Calculated properties

Q: What does HSE06 on r²SCAN geometries give for an In atom (bonded to 6 O; 3.59 Å from the defect) at interstitial H (charge -1; as H on metal; nearest metals Zn at 1.8 Å, In at 1.9 Å, Ga at 2.6 Å, Zn at 2.7 Å and Ga at 3.4 Å) in amorphous InGaZnO4 with a low mass density of 5.53 g cm⁻³ (remark: such values missed their lab check, which had only other elements; a learned potential made the glass; usually not the lowest form at this charge)?
A: The ¹¹⁵In quadrupolar coupling constant C_Q is -208 MHz.